When an O atom (bonded to 2 Ga and 1 Zn; 3.81 Å from the defect) at interstitial H (charge +1; as a hydroxyl; nearest metals Zn at 2.4 Å, Zn at 2.5 Å, Zn at 2.5 Å, Ga at 3.0 Å and Zn at 3.0 Å) in amorphous Ga-Zn-O with Ga:Zn = 1:1 is calculated with r2SCAN meta-GGA (remark: such values missed their lab check; a learned potential made the glass), the ¹⁷O quadrupole coupling C_Q (eQV_zz/h) is 5.02 MHz and the quadrupole asymmetry parameter η is 0.62.

We ran r2SCAN meta-GGA on Fe incorporated on the Hf sublattice (Fe_{Hf}) in HZO (Pc) (μ_tot(q = 0) = 6 μB, μ_tot(q = -1) = 5 μB) (remark: the same atoms are lower as another defect; the spin is unsure; from an extrapolated curve; such barriers missed their lab check, and real ones can be far lower) and found that its classical thermal barrier for electron capture from the 1D configuration-coordinate model, starting charge state 0 is 2.25 eV.

We ran PBEsol + non-self-consistent spin-orbit coupling on rescaled r2SCAN geometries on a freestanding 0.84-nm-thick (100)-oriented thin film of palladium monosilicide (Pnma) (12 atomic layers thick, Si surface and Pd subsurface layers on each side, 0.97 Å apart before relaxation) and found that its density of states at the Fermi level is 0.287 states/(eV atom).

We ran r2SCAN meta-GGA on Ru on Ga's site in zinc-blende GaP (F-43m) (charge +1, atom: Ga with 4 P at 2.35 to 2.41 Å, 3.8 Å from the defect) and found that its ground-state partial charge on gallium from Bader analysis is 0.78 e and its Bader charge difference Δq of Ga (defective minus pristine crystal) is -0.02 e.

When a Pt interstitial defect (Ptᵢ) in 4H-silicon carbide (4H polytype, charge +1, spin 1/2, about C1 symmetry, nucleus: Si with 3 C at 1.79 to 2.03 Å and 1 Pt at 2.14 Å, 2.95 Å from the atom with the most spin) is calculated with PBEsol on HSE06 geometries (remark: the isotropic part lacks core polarization), the ²⁹Si a_iso is -46.4 MHz and the ²⁹Si anisotropic hyperfine parameter b (with A∥ = a + 2b) is -2.84 MHz.

We ran HSE06 on r2SCAN+rVV10 geometries on (La, P) co-doped rutile TiO₂ with 1 La and 1 P on Ti sites in 16 formula units (most stable of the configurations tested, unstressed, P1 space group) (remark: not checked against measurements; the rutile cell is partly reconstructed; the rutile cell can't hold a distortion that may lower it) and found that its calculated bandgap is 3.72 eV.

We ran r2SCAN+rVV10 on rock salt Al0.75Sc0.25N with C on 2.08% of the anion sites and O on 2.08% of the anion sites (stress-free, one quasi-random Al36Sc12CN46O cell) (remark: not checked against measurements) and found that its a lattice parameter is 4.175 Å.

When the reaction Nb-O + HF → Nb-F + H-O of one molecule with one Nb-O bond in a-Nb₂O₅ (attack on the Nb of an NbO6 unit at one 3.99 Å bond chosen for a low saddle point, leaving O shared by 2 Nb at 55° and 167° to that bond) is calculated with PBE0-D3(BJ) on r2SCAN+rVV10 geometries (remark: a learned potential made the glass), the calculated E_LUMO − E_HOMO at Γ for the starting cell without the molecule is 4.87 eV.